Calculated properties

vdW-DF-cx predicts that I substituting for Se (site 1 of 2) in HfSeS in P-3m1 (1 in 16) (remark: doubtful) has a cell spin magnetic moment of 0.272 μB and a highest spin moment of any atom of 0.047 μB.
DFT-LDA gives chlorine at the selenium position (Cl_Se) (site 1 of 3) in trigonal InGa3Se3S in P3m1 (substitution level 1/12) (remark: doubtful: the moment doesn't fit the electron count, so bands are partly filled on this k-mesh) a cell spin magnetic moment of 0.556 μB and a highest spin moment of any atom of 0.038 μB.
r2SCAN0 predicts that K substituting for Ba in Ba2HfZrO6 in P4/mmm (25% K) (remark: doubtful) has a cell spin magnetic moment of 0.249 μB and a highest spin moment of any atom of 0.024 μB.
DFT (PBEsol) gives cadmium at the aluminum position (Cd_Al) (site 2 of 3) in rhombohedral alumina in R-3 (substitution level 1/16) a cell spin magnetic moment of 1 μB and a highest spin moment of any atom of 0.105 μB.
DFT (r2SCAN) predicts that arsenic at the oxygen position (As_O) (site 5 of 6) in monoclinic TaNbO5 in P2/m (doped with 5% arsenic) (remark: doubtful) has a cell spin magnetic moment of 1.004 μB.
DFT (PBEsol) gives a neutral silicon vacancy defect (v_Si) in willemite-II silicon nitride (supercell size: 28 atoms) a cell spin magnetic moment of 4 μB and a highest spin moment of any atom of 0.435 μB.
DFT (PBEsol) gives iron at the gallium position (Fe_Ga) (site 2 of 4) in trigonal InGa4AlN6 in P3m1 (doped with 25% iron) (remark: doubtful: the moment doesn't fit the electron count, so bands are partly filled on this k-mesh) a cell spin magnetic moment of 3.511 μB and a highest spin moment of any atom of 3.002 μB.
DFT (r2SCAN) gives In substituting for Zn (site 1 of 2) in CdZn2Te3 in P3m1 (1 in 8) (remark: doubtful: the moment doesn't fit the electron count, so bands are partly filled on this k-mesh) a cell spin magnetic moment of 0.667 μB and a highest spin moment of any atom of 0.142 μB.